Computed values

* MnPtPd2 (P4/mmm), Cr substituting for Mn, 1 in 8: PBEsol average DOS within approximately ±0.4 eV of the Fermi level 1.033 states/eV per atom, spin polarization near the Fermi level 29.82 %, total spin moment per cell 31.55 μ_B, max. atomic spin moment ms 3.812 μ_B
* V (Im-3m), Ge substituting for V, 1 in 32: BEEF-vdW average DOS within approximately ±0.4 eV of the Fermi level 1.579 states/eV per atom
* MoPd₁₂ (Im3̄, #204): HISS average DOS within approximately ±0.4 eV of the Fermi level 0.599 states/eV per atom
* HfNb₂V₃N₆ (P3m1, #156), neutral hafnium monovacancy (v(Hf)), 48-atom cell: r2SCAN+SOC average DOS within approximately ±0.4 eV of the Fermi level 0.356 states/eV per atom
* BaZn₂Ga₆ (P4/mmm, #123), aluminum-on-gallium substitution (AlGa) (10-fold site), 1 in 24: r2SCAN (remark: doubtful) average DOS within approximately ±0.4 eV of the Fermi level 0.317 states/eV per atom
* Ca₂Cu₃InSn₄ (P4̄m2, #115): PBEsol average DOS within approximately ±0.4 eV of the Fermi level 0.261 states/eV per atom
* SrAu₄Zn₆ (P6̄m2, #187): PBEsol average DOS within approximately ±0.4 eV of the Fermi level 0.366 states/eV per atom
* ZrTi3N4 (Pmmm): r2SCAN average DOS within approximately ±0.4 eV of the Fermi level 0.403 states/eV per atom
* IrNiGe2Si2 (R-3m), As substituting for Ge, 1 in 8: TM average DOS within approximately ±0.4 eV of the Fermi level 0.298 states/eV per atom
* Ta8Zn (I4/mmm), neutral O interstitial, 27-atom cell: HSE06 average DOS within approximately ±0.4 eV of the Fermi level 0.664 states/eV per atom
* Ta₅V₅Ge₆ (Amm2, #38), tin-on-germanium substitution (Sn(Ge)) (site 2 of 4), 1 in 12: PBEsol average DOS within approximately ±0.4 eV of the Fermi level 0.711 states/eV per atom
* AgSO4 (P-1): PBEsol average DOS within approximately ±0.4 eV of the Fermi level 0.314 states/eV per atom
* La₇Ir₂Te₂ (Imm2, #44), neutral tellurium-on-iridium antisite defect (TeIr), 33-atom cell: PBEsol average DOS within approximately ±0.4 eV of the Fermi level 1.061 states/eV per atom
* hP12-WB₂: vdW-DF-cx average DOS within approximately ±0.4 eV of the Fermi level 0.264 states/eV per atom
* Sc₃In₅ (Cmmm, #65), neutral indium monovacancy (VIn) (site 3 of 3), 32-atom cell: r2SCAN average DOS within approximately ±0.4 eV of the Fermi level 0.611 states/eV per atom
* La₃Ti₄O₁₂ (Amm2, #38), neutral interstitial hydrogen (Hᵢ), 38-atom cell: OFR2 average DOS within approximately ±0.4 eV of the Fermi level 0.304 states/eV per atom